Computed values

SrMg5Sb4 (P-3m1) was studied in DFT-r2SCAN, where its heat of formation equals -0.71 eV per atom.

Within DFT-r2SCAN, HfZn5 (F-43m) is found to have a heat of formation of 0.02 eV per atom.

Within r2SCAN+rVV10, glaserite-type K3Na(SeO4)2 (P-3m1) is found to have a heat of formation of -1.59 eV per atom.

Ta4GaSi (P4/mcc) was studied in DFT-r2SCAN, where its heat of formation equals -0.47 eV per atom.

BaCdO2 (P3121, no. 152) was studied in DFT-r2SCAN, where its heat of formation equals -1.99 eV per atom.

Co6InGe (P4/mmm, no. 123) was studied in DFT-r2SCAN, where its heat of formation equals 0.09 eV per atom.

gamma-Pb3V2O8 was studied in DFT-r2SCAN, where its heat of formation equals -2.05 eV per atom. As measured, Pb3V2O8 (P21/c) has a formation enthalpy of -2374 kJ/mol, or -1.893 eV/atom (298 K).

MnCo2Ga8 (Cmmm, no. 65) was studied in DFT-r2SCAN, where its heat of formation equals -0.15 eV per atom.

Within DFT-PBEsol, La2ZrO5 (Pnma, no. 62) is found to have a heat of formation of -3.52 eV per atom.

RbScO2 (P63/mmc, no. 194) was studied in DFT-r2SCAN, where its heat of formation equals -2.94 eV per atom.

cementite (Fe3C) (Pnma) was studied in DFT-r2SCAN, where its heat of formation equals 0.16 eV per atom. In experiments on it, the formation enthalpy is 21 kJ/mol (cementite).

Within DFT-r2SCAN, MnNi3Ge2 (P63/mmc) is found to have a heat of formation of -0.27 eV per atom.

Mg4OSe3 (Pmn21, no. 31) was studied in DFT-r2SCAN, where its heat of formation equals -1.76 eV per atom.

Within DFT-r2SCAN, Rh7Ir5 (Cmmm, no. 65) is found to have a heat of formation of -0.02 eV per atom.

Sr3Lu4O9 (R32, no. 155) was studied in DFT-r2SCAN, where its heat of formation equals -3.48 eV per atom.

NbFe4Au (F-43m, no. 216) was studied in r2SCAN+rVV10, where its heat of formation equals -0.03 eV per atom.

WAl (Pm-3m, no. 221) was studied in DFT-r2SCAN, where its heat of formation equals 0.36 eV per atom.

Within DFT-r2SCAN, MoCoB (Pnma, no. 62) is found to have a heat of formation of -0.38 eV per atom.

Mg3MoO6 (R3) was studied in DFT-r2SCAN, where its heat of formation equals -2.64 eV per atom.

Within r2SCAN+rVV10, ScCrC2 (P63/mmc, no. 194) is found to have a heat of formation of -0.41 eV per atom.

rock-salt SrO (Fm-3m) was studied in DFT-r2SCAN, where its heat of formation equals -2.98 eV per atom. In the lab, SrO (Fm-3m) shows a formation enthalpy of -141.1 kcal/mol (298 K).

BaSiS3 (P21/c, no. 14) was studied in r2SCAN+rVV10, where its heat of formation equals -1.58 eV per atom.

Hf3RhC2 (P63/mmc, no. 194) was studied in DFT-r2SCAN, where its heat of formation equals -0.86 eV per atom.

2H-CuAlO2 (P63/mmc, no. 194) was studied in DFT-r2SCAN, where its heat of formation equals -2.29 eV per atom.